r2SCAN+rVV10 with HSE06 band edges gives Fm-3m GeTe(110) on Cmc21 Y3GaO6(110) a valence band lineup (film measured from the substrate) of 3.75 eV and a conduction band lineup (film measured from the substrate) of -1.41 eV.
r2SCAN+rVV10 gives I4/mmm In(110) on Cmcm ZrGe2(001), fit 3 an interface separation energy of 1.44 J m-2, a shortest interfacial contact distance of 2.74 angstrom and a work function of the film minus that of the substrate of -0.115 eV.
r2SCAN+rVV10 gives P42/mnm MoO2(100) on F-43m BAs(110) a shortest interfacial contact distance of 1.39 angstrom and an interface dipole of 1.09 eV.
r2SCAN+rVV10 predicts that trigonal TiTe₂ (0001) on top of cubic HfN (100) has an interface separation energy of 1.58 J m-2, a shortest interfacial contact distance of 2.94 angstrom and a work function of the film minus that of the substrate of 2.81 eV.